{"formula": "HfPt3S8", "sg": "P-3m1", "xc": "r2SCAN+rVV10", "remark": "doubtful: it includes the strain energy of another functional's geometry", "formation energy per atom [eV atom⁻¹]": -0.86}
{"formula": "InB4As5", "sg": "Imm2", "xc": "r2SCAN meta-GGA", "formation energy per atom [eV atom⁻¹]": 0.04}